Within r2SCAN+rVV10, Hf6TeSe3 [Amm2] (on the lattice of Ti6TeSe3) is found to have an avg. NN distance rNN of 2.699 angstrom and an avg. 1NN shell distance (Hf site) of 3.019 angstrom.
Within r2SCAN+rVV10, Sn2Zn2S2TeSe [Pm, No. 6] is found to have a computed band gap Eg of 0.80 eV.
Within PBEsol+SOC, YTiO [P4/nmm] is found to have a density of states within about 0.2 eV of the Fermi energy of 0.947 states/eV per atom.
PbCO2Cl [C2/m, No. 12] was studied in MN15, where its computed min. direct gap equals 6.204 eV.
Within HSE06 hybrid DFT, L12 Au3Cu is found to have a mean carrier speed at the Fermi energy of 9.668 10⁵ m/s.
Within SevenNet-0 (machine-learned potential), WRh2 intermetallic [Cmcm, No. 63] is found to have a min. optical phonon freq. at Γ (imag. as negative) of 55.66 1/cm.
La6Tl3In intermetallic [Pmm2, No. 25] was studied in vdW-DF-cx, where its V/N equals 31.8 Å³ per atom.
Within r2SCAN meta-GGA, Mo2IrNi intermetallic [Pmmm, No. 47] is found to have a unit-cell parameter a of 2.706 angstrom, a lattice parameter b of 3.881 angstrom, a unit cell dimension c of 5.300 angstrom, a mass density of 13.21 g/cm3 and an avg. NN distance rNN of 2.621 angstrom.
ordered AlP0.5Sb0.5 [R3m, No. 160] (at 1 GPa) was studied in r2SCAN meta-GGA, where its V/N equals 24.4 Å³ per atom.
GeZr4S3Se7 [P3m1, No. 156] was studied in rVV10, where its V/N equals 24.7 Å³ per atom.
BiSeBr [P63mc] was studied in DFT-LDA, where its V/N equals 29.4 Å³ per atom.
Within r2SCAN+D3(BJ), AlGaSe2 [Cm] (on the lattice of AlGaTe2) (remark: without LO-TO splitting) is found to have a highest phonon wavenumber at q = 0 (without LO–TO splitting) of 386 1/cm.
PoO2 [Fm-3m, No. 225] (+1% biaxial strain in the (001) plane) was studied in SOGGA, where its strain-induced change in total energy equals 2.887 meV/atom and its average of the two in-plane principal stresses (tension taken as positive) equals 3.754 GPa.
Within optB88-vdW, Nb3Ru4Cu intermetallic [I4/mmm, No. 139] is found to have a density of states within about 0.2 eV of the Fermi energy of 0.403 states/eV per atom.
ordered NaBr0.75I0.25 [I-42m, No. 121] was studied in DFT (PBEsol), where its ΔEf equals -1.52 eV per atom.
Na2MgHgF6 [R3] (+1% uniaxial strain along [1-100]) was studied in HSE06 hybrid DFT, where its computed band gap Eg equals 5.01 eV.
Cd3HgS2Se2 [R3m] was studied in DFT-LDA, where its elastic stiffness coefficient c44 equals 14.35 GPa, its Poisson's ratio from the Hill-averaged bulk and shear moduli equals 0.373, its aggregate compressional wave velocity VP equals 3.688 km/s, its transverse sound velocity vt of the polycrystalline aggregate equals 1.659 km/s and its θD from elastic constants equals 187.9 K.
Within HSE06 hybrid DFT, Cu3MoAs2 (copper molybdenum arsenide) [P-4m2, No. 115] is found to have a density of states within about 0.2 eV of the Fermi energy of 0.200 states/eV per atom, a Hill shear modulus of 39.37 GPa, a Young's modulus (Voigt–Reuss–Hill average) of 107.2 GPa, an elastic stiffness coefficient c11 of 176.8 GPa, an elastic stiffness coefficient c12 of 89.68 GPa and an elastic stiffness coefficient c13 of 98.46 GPa.
Within r2SCAN meta-GGA, InAl4Sb4P [Cm] (remark: doubtful) is found to have an average high-frequency dielectric constant of 10.58 and a polarization-averaged long-wavelength refractive index of 3.253.
Within HSE06 hybrid DFT, ScAuS2 (scandium gold sulfide) [R3m, No. 160] is found to have a computed band gap Eg of 1.55 eV.
Within r2SCAN+D3(BJ)-ATM, MgAl2HfO6 (magnesium aluminum hafnium oxide) [R3, No. 146] (remark: doubtful) is found to have a hole effective mass mh* harmonically averaged over directions of 1.141 m0.
V6SnSb (vanadium tin antimonide) [Pm-3, No. 200] was studied in PET-OMat-S (machine-learned potential), where its min. optical phonon freq. at Γ (imag. as negative) equals 94.48 1/cm.
Within PBEsol+D3(BJ), CsLiMgTe2 (cesium lithium magnesium telluride) [C2/m, No. 12] (remark: doubtful: it includes the strain energy of another functional's geometry) is found to have a ΔEf of -1.01 eV per atom.
Within RS-DDH, Pb2SnBr6 [R-3m] (at 2 GPa) is found to have a computed min. direct gap of 3.176 eV.